Computed values

[ωB97M-V//PBE0-D3(BJ) in PySCF] the gas-phase reaction POCl3 + NH3 → POCl2(NH2) + HCl (remark: not checked against measurements; the barrier from the reactants' complex may be much higher): ΔH^‡ at 298 K for one step, referenced to isolated reactants = 99.4 kJ/mol
[RPBE//PBE0-D3(BJ)] gas-phase reaction SiH3Br → SiHBr + H2 (remark: the same calculation in ωB97M-V missed its lab check on main-group barriers): activation enthalpy at 298 K (one step) = 224.8 kJ/mol
[PW6B95-D3(BJ)//ωB97X-D3(BJ) (ωB97X-V for some structures)] gas-phase reaction Ru(C6H6) + Si(OH)4 → RuH(OSi(OH)3)(C6H6), second reactant: a molecular model of a silanol, in a model with no Si-H; surface modeled: silica (remark: not checked against measurements; another of the model's groups binds in the highest saddle, which may lie too low): transition-state enthalpy relative to the separated reactants at 298 K for the triplet pathway = 27.6 kJ/mol
[ωB97M(2)//PBE0-D3(BJ)] the gas-phase reaction Si(OH)(OtBu)3 → Si(OH)2(OtBu)2 + Me2C=CH2 (remark: not checked against measurements): enthalpy of activation at 298 K (one step) = 233.6 kJ/mol
[CCSD(T)//ωB97X-D3(BJ)] gas-phase proton-transfer reaction RuOF₄ + HCl → RuOClF₃ + HF (remark: the same calculation in ωB97M-V missed its lab check on activation energies; part of the path wasn't followed, so the barrier may be higher; its basis overbinds saddles with such heavy atoms, so the barrier is probably too low): enthalpic barrier at 298 K from infinitely separated reactants along the singlet reaction path = 33.6 kJ/mol
[CCSD(T)//PBE0-D3(BJ)] gas-phase reaction Al(N(CH3)2)2F → AlH(N(CH3)2)F + CH3NCH2 (remark: the same calculation in ωB97M-V missed its lab check on main-group barriers): activation enthalpy at 298 K (one step) = 178.2 kJ/mol
[ωB97M-V] gas-phase reaction AlH2I → AlH + HI (remark: this method missed its lab check on main-group barriers): activation enthalpy at 298 K (one step) = 259.4 kJ/mol, one-step entropy of activation (298 K, 1 bar) = 12 J/(mol K)
[ωB97M-V//ωB97X-D3(BJ)] gas-phase oxidative addition RhCp + NH3 → RhH(NH2)Cp (remark: this method missed its lab check on activation energies): enthalpic barrier at 298 K from infinitely separated reactants along the singlet reaction path = 30.6 kJ/mol
[ωB97M-V//ωB97X-D3(BJ)] gas-phase oxidative addition IrCp(CO) + HCl → IrHCpCl(CO) (remark: this method missed its lab check on activation energies; strong spin-orbit coupling is left out): transition-state enthalpy relative to the separated reactants at 298 K for the triplet pathway = 20.7 kJ/mol
[ωB97M(2)//PBE0-D3(BJ)] the gas-phase reaction Zn(NEt2)2 + H2O → Zn(NEt2)(OH) + HNEt2 (remark: not checked against measurements; the saddle lies below the separated products; the reactants first form a complex; the barrier from the reactants' complex may be much higher): ΔH^‡ at 298 K for one step, referenced to isolated reactants = -19.7 kJ/mol
[RPBE//PBE0-D3(BJ)] the gas-phase reaction Co(Me-amd)2 → Co(Me-amd)(CH3) + CH3NCNCH3, Me-amd: N,N'-dimethylacetamidinate (remark: the same calculation in ωB97M-V missed its lab check on main-group barriers; a ground state's spin is unsure; a bond opens before this saddle, over an unknown barrier): activation enthalpy at 298 K (one step) = 196.0 kJ/mol
[r²SCAN-D4//ωB97X-D3(BJ)] gas-phase oxidative addition Rh(C2H4)(acac) + H2O → RhH(C2H4)(acac)(OH), acac: acetylacetonate (remark: the same calculation in ωB97M-V missed its lab check on activation energies): enthalpic barrier at 298 K from infinitely separated reactants along the singlet reaction path = -25.6 kJ/mol
[r²SCAN-D4//ωB97X-D3(BJ)] vapor-phase ligand metathesis of TiI₄ with SiCl₄ giving TiClI₃ and SiCl₃I (remark: not checked against measurements): enthalpic barrier at 298 K from infinitely separated reactants along the singlet reaction path = 126.7 kJ/mol
[r²SCAN-D4//PBE0-D3(BJ)] gas-phase reaction HfCp(NMe2)3 + H2O → HfCp(NMe2)2(OH) + HNMe2 (remark: not checked against measurements; the reactants first form a complex; the barrier from the reactants' complex may be much higher): ΔH^‡ at 298 K for one step, referenced to isolated reactants = -16.6 kJ/mol
[ωB97M-V//ωB97X-D3(BJ)] vapor-phase ligand metathesis of WF₆ with SiH(CH₃)₃ giving WHF₅ and SiF(CH₃)₃ (remark: not checked against measurements; part of the path wasn't followed, so the barrier may be higher): enthalpic barrier at 298 K from infinitely separated reactants along the singlet reaction path = 79.9 kJ/mol
[r²SCAN-D4//ωB97X-D3(BJ)] homogeneous gas reaction GeCl₄ + SiCl₂ → GeCl₃SiCl₃ (bond insertion) (remark: the same calculation in ωB97M-V missed its lab check on activation energies): enthalpic barrier at 298 K from infinitely separated reactants along the singlet reaction path = 13.3 kJ/mol